Ti4FeC2N3 (R3m) / PET-OMat-S (machine-learned potential) / minimum optical phonon frequency ω_min at the Γ point (imaginary modes negative) 114.6 1/cm
P9Se4S2 (P-1) / PET-OMAD-S (machine-learned potential) / minimum optical phonon frequency ω_min at the Γ point (imaginary modes negative) -43.69 1/cm
Co2CuAl (P4/mmm) / MACE-MPA-0 (machine-learned potential) / minimum optical phonon frequency ω_min at the Γ point (imaginary modes negative) 99.23 1/cm
ordered InTe0.5Se0.5 (P-6m2) / PET-OMat-S+D3(BJ) (machine-learned potential) / minimum optical phonon frequency ω_min at the Γ point (imaginary modes negative) 17.49 1/cm
Ga2Al2As3Sb (P3m1) / PBEsol / minimum optical phonon frequency ω_min at the Γ point (imaginary modes negative) 40.00 1/cm
WAg3 (Pm-3m) / SevenNet-0 (machine-learned potential) / minimum optical phonon frequency ω_min at the Γ point (imaginary modes negative) 97.04 1/cm
NbCoCu4 (F-43m) / PBEsol / minimum optical phonon frequency ω_min at the Γ point (imaginary modes negative) 79.76 1/cm
Ge2Sn3S6Se4 (P3m1) / PET-OMat-S+D3(BJ) (machine-learned potential) / minimum optical phonon frequency ω_min at the Γ point (imaginary modes negative) 14.99 1/cm
Al7AsSb6 (I-4m2) / PET-OMAD-S (machine-learned potential) / minimum optical phonon frequency ω_min at the Γ point (imaginary modes negative) 42.29 1/cm
AuSbS2 (Pnma) / MACE-MPA-0+D3(BJ) (machine-learned potential) / minimum optical phonon frequency ω_min at the Γ point (imaginary modes negative) -36.60 1/cm
ordered Sn0.2Ge0.8Se (C2/m) / SevenNet-l3i5 (machine-learned potential) / minimum optical phonon frequency ω_min at the Γ point (imaginary modes negative) -80.14 1/cm
Ag8In (I4/mmm) / PBEsol / minimum optical phonon frequency ω_min at the Γ point (imaginary modes negative) 86.31 1/cm
Na2InBO4 (I-4) / SevenNet-l3i5 (machine-learned potential) / minimum optical phonon frequency ω_min at the Γ point (imaginary modes negative) 119.8 1/cm
BaPtP6 (C2/m) / PET-OMat-S (machine-learned potential) / minimum optical phonon frequency ω_min at the Γ point (imaginary modes negative) 45.97 1/cm
In4NP2As (Pm) / r2SCAN / minimum optical phonon frequency ω_min at the Γ point (imaginary modes negative) 47.60 1/cm
Ti2Co4ZnAl (P4/mmm) / MACE-MPA-0 (machine-learned potential) / minimum optical phonon frequency ω_min at the Γ point (imaginary modes negative) 163.2 1/cm
YGa3 (Pm-3m), -3% biaxial strain in the (001) plane / r2SCAN (remark: doubtful) / minimum optical phonon frequency ω_min at the Γ point (imaginary modes negative) 88.07 1/cm
Mg2HgZn2Te5 (I-4m2) / PET-MAD-S 1.6 (machine-learned potential) / minimum optical phonon frequency ω_min at the Γ point (imaginary modes negative) 27.97 1/cm
Hf5W4 (I4/mmm) / PET-OMAD-S (machine-learned potential) / minimum optical phonon frequency ω_min at the Γ point (imaginary modes negative) 49.36 1/cm
Ga4Al3NSb6 (R3m) / MACE-MPA-0 (machine-learned potential) / minimum optical phonon frequency ω_min at the Γ point (imaginary modes negative) -123.3 1/cm
Pb3Nb2TiO9 (P-3m1) / PBEsol / minimum optical phonon frequency ω_min at the Γ point (imaginary modes negative) -27.52 1/cm
SrPbHfNbO6 (P4/nmm) / MACE-MPA-0 (machine-learned potential) / minimum optical phonon frequency ω_min at the Γ point (imaginary modes negative) -118.3 1/cm
Co5Al3 (Cmmm) / SevenNet-l3i5 (machine-learned potential) / minimum optical phonon frequency ω_min at the Γ point (imaginary modes negative) 129.4 1/cm
Pb4Sn3S6Se (Cm) / PET-OMAD-S (machine-learned potential) / minimum optical phonon frequency ω_min at the Γ point (imaginary modes negative) 33.41 1/cm